Simulation summary

* Ca3PCl3 perovskite, at 300 K: r²SCAN+rVV10 50% thermal conductivity accumulation frequency 85 cm-1, 90% thermal conductivity accumulation frequency 190 cm-1
* CuOsCl6 [C2/m], at 300 K: r²SCAN+rVV10 50% thermal conductivity accumulation frequency 42 cm-1, 90% thermal conductivity accumulation frequency 98 cm-1
* IrNiAgF6 [P-31c], at 300 K: r²SCAN+U 50% thermal conductivity accumulation frequency 46 cm-1, 90% thermal conductivity accumulation frequency 145 cm-1
* monoclinic MgBa2Si2O7, at 300 K: DFT (r2SCAN) 50% thermal conductivity accumulation frequency 53 cm-1, 90% thermal conductivity accumulation frequency 354 cm-1